Compound; Symmetry; Theory; Remark; Formation energy [eV per atom]
TiPd₂Sn; P4/mmm, No. 123; optB86b-vdW; -; -0.56
Cs₄BeBi₂; R3̄m, No. 166; r²SCAN; -; -0.44
B2Sc3N5; R3m; optPBE-vdW; -; -0.92
CrSn₂; P6₂22, No. 180; SevenNet-l3i5 (machine-learned potential); not the ground state; 0.34
KLaSn2O6; Imm2; HSE06; -; -2.19
Ta2Hf2MoP5; P-6m2; PET-OMat-S (machine-learned potential); -; -0.93
Au₃C; R3̄m, No. 166; MACE-MPA-0 (machine-learned potential); -; 0.83
SrCu₂P₄; I4/mmm, No. 139; PET-MAD-S 1.6 (machine-learned potential); -; -0.49
CaHg₂Sb₂; P3̄m1, No. 164; PET-OMAD-S (machine-learned potential); -; -0.34
HfTi₃N₄; Pmm2, No. 25; MS0; doubtful: it includes the strain energy of another functional's geometry; -1.70
Hf₂SnGeO₈; C222, No. 21; r²SCAN; -; -2.71
Ir₂Cu₅; C2/m, No. 12; r²SCAN; -; 0.13
Mg4AgCu; I422; PBEsol; -; -0.12
K3ClBr2; P-3m1; WC; -; -1.90
Fe₃RuPt₄; I4/mmm, No. 139; PBEsol; not the ground state; -0.12
SrMg₂Ag₄; I4/mmm, No. 139; LDA; -; -0.26